monoclinic HgCu₂GeSeTe₃ (Cm), (001) in-plane biaxial strain of +2.4%, no out-of-plane cell relaxation by r2SCAN meta-GGA → density of states within about 0.2 eV of the Fermi energy 0.068 states/eV per atom, E(ε) − E(0) 10.22 meV/atom, average in-plane stress (tensile positive) 2.491 GPa
rhombohedral TmCsO₂ (R-3m), with the lattice vectors of RbTmO₂ by DFT (PBEsol) → density of states within about 0.2 eV of the Fermi energy 1.490 states/eV per atom, Fermi velocity averaged over the Fermi surface 0.365 10⁵ m/s, spin polarisation near the Fermi level -100 %, GH 52.54 GPa, VRH-averaged elastic modulus E 137.6 GPa, C11 205.2 GPa
hexagonal InCu₂AgPd₂ (P-6m2) by AM05 → density of states within about 0.2 eV of the Fermi energy 0.356 states/eV per atom
La3Mg4Sc (P4/mmm) by r2SCAN meta-GGA → density of states within about 0.2 eV of the Fermi energy 1.090 states/eV per atom
cubic Hf₄B₃C (Pm-3m) by DFT (PBEsol) → density of states within about 0.2 eV of the Fermi energy 0.454 states/eV per atom, GH 120.2 GPa, VRH-averaged elastic modulus E 300.1 GPa, C11 447.5 GPa, C12 73.92 GPa, C44 88.82 GPa
Fe3Ni7 (C2/m) by DFT (PBEsol) → density of states within about 0.2 eV of the Fermi energy 0.845 states/eV per atom, spin polarisation near the Fermi level -61.32 %, largest single-site spin moment (m_max) 2.827 μ_B
trigonal Ga₄NP₂Sb (P3m1) by mBEEF → density of states within about 0.2 eV of the Fermi energy 0.106 states/eV per atom
monoclinic BiPbIn₃ (P2₁/m) by MS0 (remark: doubtful) → density of states within about 0.2 eV of the Fermi energy 0.383 states/eV per atom